With PBE, we obtain for CdZnO$_2$ (space group Cm) a mean distance from the Cd site to its 4 nearest neighbours of 2.216 Å.